kesterite-type Cu2ZnSiTe4 | r2SCAN meta-GGA | shear modulus: 28 GPa | Young's modulus: 73 GPa
Co2Ni3 [I4/mmm] | Meep, on r2SCAN | contrast of the mask's dense lines: 96.3 % | mask's difference in best focus between two pitches: 6.9 nm
Cs2GeS3 [C2/m], temperature: 300 | Boltzmann equation in PET-MAD, on a structure that the potential relaxed and DFT didn't | mean lattice thermal conductivity at 300 K by the Boltzmann equation in a learned potential: 0.50 W/(m K) | lattice thermal conductivity in its best direction at 300 K by the Boltzmann equation in a learned potential: 0.62 W/(m K) | lattice thermal conductivity in its worst direction at 300 K by the Boltzmann equation in a learned potential: 0.38 W/(m K) | ratio of the best direction's lattice thermal conductivity to the worst's at 300 K by the Boltzmann equation in a learned potential: 1.65 | mean lattice thermal conductivity with one isotope of each element at 300 K by the Boltzmann equation in a learned potential: 0.50 W/(m K) | mean width of the phonons, as a share of their frequency, at 300 K by the Boltzmann equation in a learned potential: 7.40 %
Ge2S [Cmcm], (010) slab | r2SCAN+rVV10 | ionization energy: 5.25 eV